Calculated properties

Calculations on O₆Sn₅Zn in #8 with vdW-DF yield an electron band mass of 0.33 m_e. With PBEsol+SOC, we obtain for ordered Sc₀.₅Ga₀.₅N in #156 an electron band mass of 0.21 m_e.